{"formula": "VCo", "sg": "Pm-3m", "xc": "DFT-r2SCAN", "real part of the dielectric function at 633 nm": 19, "Im(ε) at 633 nm": 31}
{"formula": "Hf6ZnAl2", "sg": "P-62m", "xc": "DFT-r2SCAN", "real part of the dielectric function at 633 nm": -0.04, "Im(ε) at 633 nm": 25}
{"formula": "TaPd3Au4", "sg": "C2/m", "xc": "DFT-r2SCAN", "real part of the dielectric function at 633 nm": 4.0, "Im(ε) at 633 nm": 27}
{"formula": "Sr3Au6Ge2Si", "sg": "P-3m1", "xc": "DFT-r2SCAN", "real part of the dielectric function at 633 nm": 3.6, "Im(ε) at 633 nm": 18}
{"formula": "La8AsP3Te4", "sg": "R-3m", "xc": "r²SCAN+rVV10", "real part of the dielectric function at 633 nm": 6.6, "Im(ε) at 633 nm": 1.5}
{"formula": "Y8As3S4", "sg": "C2/m", "xc": "DFT-r2SCAN", "real part of the dielectric function at 633 nm": -1.1, "Im(ε) at 633 nm": 4.5}
{"formula": "Sc3Pd2PtGa3", "sg": "P-62m", "xc": "DFT-r2SCAN", "real part of the dielectric function at 633 nm": 3.9, "Im(ε) at 633 nm": 26}
{"formula": "Sc4ZnGaAl2", "sg": "R-3m", "xc": "DFT-r2SCAN", "real part of the dielectric function at 633 nm": -0.74, "Im(ε) at 633 nm": 27}
{"formula": "Rh6In2N", "sg": "Fm-3m", "xc": "DFT-r2SCAN", "real part of the dielectric function at 633 nm": -7.0, "Im(ε) at 633 nm": 22}
{"formula": "La4GeAs2S", "sg": "P2/m", "xc": "r²SCAN+rVV10", "real part of the dielectric function at 633 nm": 5.5, "Im(ε) at 633 nm": 7.9}
{"formula": "MgNi2IrB", "sg": "P4/mmm", "xc": "DFT-r2SCAN", "real part of the dielectric function at 633 nm": -4.1, "Im(ε) at 633 nm": 21}
{"formula": "La4Pt2Au", "sg": "I41/amd", "xc": "DFT-r2SCAN", "real part of the dielectric function at 633 nm": -8.6, "Im(ε) at 633 nm": 12}